Simulation summary

We ran DFT (LDA) on the (010) SnGe3 surface (space group #44) (20.5-Å-thick slab passivated with hydrogen) and found that its density of electronic states g(E) within roughly 0.2 eV on either side of the Fermi level is 0.038 states/eV per atom.